{"formula": "magnesium aluminium oxide spinel", "xc": "HSE06", "unit-cell parameter a [Å]": 8.079, "mass per unit volume [g/cm^3]": 3.584, "mean nearest-neighbour distance [Å]": 1.919, "smallest first-neighbour distance of aluminum [Å]": 1.916, "longest Al–X distance (X = first-shell neighbor) [Å]": 1.916, "experiment": "a = 8.08 Å, density = 3.55 g/cm³ (spinel)"}
{"formula": "ordered Ga0.4Sc0.6N", "sg": "No. 12", "case": "(010)-plane biaxial strain: +2%", "xc": "MS1", "calculated band gap E_g [eV]": 1.63}
{"formula": "BaTa2As2O11", "sg": "R-3m", "xc": "r²SCAN", "E_f [eV/atom]": -2.47}
{"formula": "stannous selenide", "sg": "No. 221", "xc": "WC", "E_f [eV/atom]": -0.24, "experiment": "SnSe (Pnma): formation enthalpy = -21.5 kcal/mol (298 K)"}